Simulation summary

* LaYIrGa, (010)-oriented film, approximately 10 Å thick, indexed in the unit cell of the ordered structure: GGA-PBEsol work function 3.01 eV
* NbPdSi(010) slab (Pnma, orthorhombic), d_slab = 9.4 Å: GGA-PBEsol work function 4.50 eV
* CoNi2Te2 (Ibam), (010) surface, 20.7 Å film: HISS work function 4.84 eV
* Mn2FeB2(101) slab (P4/mbm, tetragonal), d_slab = 5.1 Å: HISS (remark: doubtful) work function 4.07 eV
* Ti2W2C3(001) slab (C2/m, monoclinic), d_slab = 5.1 Å: HSE work function 4.29 eV
* TaNiGe(100) slab (Pnma, orthorhombic), d_slab = 9.3 Å: r²SCAN+rVV10 work function 4.92 eV
* CaPtAs (P-6m2), (11-20) surface, 6.3 Å film: HSE work function 4.14 eV
* SrPt2ZnGe(100) slab (I-4m2, tetragonal), d_slab = 10.8 Å: GGA-PBEsol work function 3.89 eV
* NbMo2Se4Te2, ultrathin sheet: HSE (remark: doubtful: the cell's symmetry or starting geometry may have kept it from a lower structure) work function 5.31 eV
* PtPd2Ag6(100) slab (C2/m, monoclinic), d_slab = 8.4 Å: GGA-PBEsol work function 4.48 eV
* CaRh2Al2(100) slab (P4/mbm, tetragonal), d_slab = 7.4 Å: WC work function 4.12 eV
* Fe9Ge(010) slab (C2/m, monoclinic), d_slab = 7.9 Å: GGA-PBEsol work function 4.95 eV